With rev-vdW-DF2//r2SCAN+rVV10, we obtain for the reaction O-Zr(NEtMe)3* + H2S → O-Zr(NEtMe)2(SH)* + HNEtMe (co-reactant's ligand exchange; following O-H* + Zr(NEtMe)4 → O-Zr(NEtMe)3* + HNEtMe; the grafted Zr is bonded to one O and one OH of the surface) on α-cristobalite SiO2(101) surface with 4.9 single silanol groups/nm² (1.63 nm² cell) (remark: not checked against measurements) a ΔE_ads of the pre-reaction complex (negative when bound) of -0.48 eV, a reaction energy with reactants and products at infinite separation of -0.19 eV, a reaction energy from separated reactants to separated products at the most favorable site found of -0.47 eV, an energy of the adsorbed products relative to the separated reactants, prior to desorption of -1.07 eV and a ΔE for desorption of the volatile product of 0.88 eV.

Calculations on the etch step (*Ge)GeF3 + H2O(g) → *GeH + GeF3(OH)(g) (H2O breaking the last Ge-Ge back bond; once the site has reacted with 2 F2) on F-Ge(111) surface with each top Ge atom singly terminated (1.25 nm² cell) with r2SCAN+rVV10 (remark: not checked against measurements; an adsorbed atom starts beneath the surface) yield a ΔE_ads prior to reaction (< 0 when bound) of -0.86 eV.

With r2SCAN+rVV10, we obtain for the reaction Si-H* + CoCp2 → Si-C5H5* + CoH(C5H5) (ligand's swap with surface hydrogen) on Si(100)-2×1 with both atoms of every dimer capped by a single H (1.18 nm² cell) (remark: not checked against measurements) an adsorption energy of the reactant before it reacts (negative values mean binding) of -0.53 eV, an energy of the separated products relative to the separated reactants of 1.87 eV, a reaction energy at the most stable site found, from separated reactants to separated products of 1.79 eV, a ΔE_rxn from the separated reactants to the adsorbed products, prior to desorption of 0.51 eV and an energy cost of desorbing the gaseous product from the surface of 1.36 eV.

With rev-vdW-DF2//r2SCAN+rVV10, we obtain for the etch step (*N)2(*NH)SiF + HF(g) → (*N)2SiF2···*NH2 (HF adding across the Si-N back bond (to *NH), with a neighbouring group of the surface as the proton's relay) on (0001) surface of β-Si3N4 with 6.0 NH2 nm⁻² and 6.0 NH nm⁻² (1.50 nm² cell) (remark: not checked against measurements) a ΔE_ads before reaction (negative if bound) of -0.74 eV.

Calculations on the reaction O-H* + BEt3 → O-BEt2* + C2H6 (first ligand exchange) on hydroxylated α-Al2O3(0001), with 15.3 bridging OH per nm² (1.37 nm² cell) with HSE06-D3(BJ)//r2SCAN+rVV10 (remark: not checked against measurements) yield a ΔE_ads of the pre-reaction complex (negative when bound) of -0.84 eV and a reaction energy from separated reactants to separated products at the most favorable site found of -1.36 eV.